1. otherwise H-saturated Ge(110), reaction GeH4(g) → GeH3* + H* (dissociative adsorption) at two bonded surface atoms (bare Ge and bare Ge), surface supercell of 1.36 nm²: HSE06-D3(BJ)//r2SCAN+rVV10 with a CCSD(T) cluster correction (remark: not checked against measurements) adsorption energy before reaction (negative if bound) -0.35 eV, energy of reaction, from isolated reactants to product -1.89 eV
2. clean InP(110), reaction PH2C(CH3)3(g) → PHC(CH3)3* + H* (dissociative adsorption; PHC(CH3)3 goes to the In atom and H to the P atom) at two top atoms that surface each other across a trough (bare In and bare P), 1.47 nm² cell: HSE06-D3(BJ)//r2SCAN+rVV10 (remark: not checked against measurements) reactant adsorption energy (negative if bound) -1.34 eV, reaction energy ΔEr with respect to the isolated reactants -0.78 eV
3. otherwise hydrogen-terminated Si(001) 2x1 surface, reaction Ge2H6(g) → GeH3* + GeH3* (dissociative adsorption; GeH3 goes to the Si atom and GeH3 to the C atom) at the two atoms of one dimer (bare Si and bare C), surface supercell of 2.36 nm²: ωB97M-V//r2SCAN+rVV10 with a CCSD(T) cluster correction (remark: not checked against measurements) adsorption energy before reaction (negative if bound) -0.34 eV
4. hydroxylated monoclinic HfO2(001) with 7.6 bridging OH/nm², reaction O-HfCl3* + H2O → O-HfCl2(OH)* + HCl (co-reactant's ligand exchange; following O-H* + HfCl4 → O-HfCl3* + HCl; the grafted Hf is bonded to two O and one OH of the surface; one surface proton has also moved), surface supercell of 1.06 nm²: r2SCAN+rVV10 (remark: not checked against measurements) adsorption energy before reaction (negative if bound) -1.24 eV, reaction energy from separated reactants to separated products 0.36 eV, E_rxn at the most stable site found (separated products vs. separated reactants) -0.10 eV
5. unpassivated Rh(111) surface, reaction SiH2Cl2 → SiH2Cl* + Cl* (dissociative adsorption), surface supercell of 0.99 nm²: rev-vdW-DF2//r2SCAN+rVV10 (remark: not checked against measurements; its electronic state is in doubt; r2SCAN+rVV10's magnetism here may be an artefact) adsorption energy before reaction (negative if bound) -0.50 eV
6. H/Si(110) at a coverage of one H on every top-layer Si atom, etch step (*Si)(*SiH)2SiH + H2O(g) → (*Si)(*SiH)2Si(OH) + H2(g) (H2O replacing H), in-plane cell area of 1.25 nm²: r2SCAN+rVV10 (remark: not checked against measurements) reactant adsorption energy (negative if bound) -0.14 eV, reaction energy from separated reactants to separated products -0.62 eV, final-state energy relative to the separated reactants (products still adsorbed) -0.66 eV, desorption energy E_des of the volatile product 0.04 eV
7. α-cristobalite SiO2(101) with 4.9 single silanols per nm², reaction O-SiHCl2* + NH2 → O-SiCl2* + NH3 (hydrogen abstraction by a radical; following O-H* + SiHCl3 → O-SiHCl2* + HCl; the grafted Si is bonded to one O of the surface), 1.63 nm² cell: rev-vdW-DF2//r2SCAN+rVV10 (remark: not checked against measurements; no other adsorption site was searched) reactant adsorption energy (negative if bound) -0.06 eV
8. Cl-covered Si(001)-2×1, reaction H2(g) + Cl* → H* + HCl(g) (exchange with a surface group; the two bonds swap partners) at a surface Ge atom next to Ge, surface supercell of 2.36 nm²: rev-vdW-DF2//r2SCAN+rVV10 (remark: not checked against measurements) adsorption energy before reaction (negative if bound) -0.04 eV, reaction energy from separated reactants to separated products 0.55 eV, reaction energy excluding product desorption (separated reactants to adsorbed products) 0.36 eV, energy of desorption of the gaseous product 0.20 eV